First-principles data

Cs3SnTe3 in C2/c by r²SCAN+rVV10 -> net spin moment 0.00 μB per atom
orthorhombic terbium manganese silicide TbMn₄Si₂ in Cmmm by r2SCAN (remark: 4f moments left out) -> maximum local magnetic moment 3.45 Bohr magnetons, net magnetization 0.00 T, magnitude of the spin polarization at the Fermi level 0.00 %
trigonal LaGeSbO₆ in P312 by HSE06 -> theoretical smallest direct gap 5.80 eV, theoretical band gap including spin-orbit coupling 5.61 eV, theoretical density 6.00 g/cc, decomposition energy ΔEd (compound minus competing phases) -42 meV atom⁻¹
MgInF5 in C2/c by r2SCAN -> theoretical density 3.89 g/cc, decomposition energy ΔEd (compound minus competing phases) 134 meV atom⁻¹, atomization energy per atom 4.33 eV/atom
Ba2TaN3 in C2/c by G0W0 with spin-orbit coupling -> theoretical Eg 3.13 eV
cubic BN in F4̄3m, C_N by the study of a defect (r²SCAN, along one configuration coordinate) -> Huang-Rhys factor of the defect 6.0, acceptor-related photoluminescence bandwidth (room temperature) 0.772 eV
olivine-type Mg₂SiS₄(011) surface by r²SCAN+rVV10 -> surface energy σ 0.77 J m⁻²
monoclinic nickel iridium silicide NiIr₃Si₂ in P2₁/m by r2SCAN -> formation energy per atom -0.51 eV/atom
hexagonal Ir-Al compound IrAl₃(0001) surface in P6₃/mmc by r2SCAN -> surface energy σ 1.52 J m⁻²
Hf2InC MAX phase in P63/mmc, (20-21) surface by r2SCAN -> surface energy σ 2.01 J m⁻²
orthorhombic zinc titanium oxide Zn₂TiO₄ in Imma, Liᵢ by r²SCAN, against HSE06's band edges -> depth of the donor charge transition level from the CBM 0.42 eV, ionization energy of the deepest defect level, measured from the nearer band edge 0.42 eV
dehydroxylated pyrophyllite (Al₂Si₄O₁₁) in P1̄ by r²SCAN+D4 -> modulus of rigidity 37 GPa, Young's modulus E 90 GPa